Crystal, Space group, System, Theory, Result, expt.
wurtzite ZnO, P63mc, -, HSE06 hybrid DFT, calculated widest gap near the Fermi level 2.509 eV; calculated gap between filled and empty levels 2.509 eV, "band gap 3.44 eV (0 K, direct)"
CaSc2O4, Cmcm, -, HISS, calculated widest gap near the Fermi level 5.354 eV; calculated gap between filled and empty levels 5.354 eV, -
ordered In0.375Al0.625P, R3m, -, DFT-LDA, calculated widest gap near the Fermi level 1.119 eV; calculated gap between filled and empty levels 1.119 eV, -
potassium gold oxide (KAuO2), Cmcm, "neutral lithium in an interstitial position, supercell size: 48 atoms", HSE06 hybrid DFT, calculated widest gap near the Fermi level 2.487 eV; calculated gap between filled and empty levels 0.096 eV; net spin moment of the cell 1 μB; largest spin moment on one atom 0.127 μB, -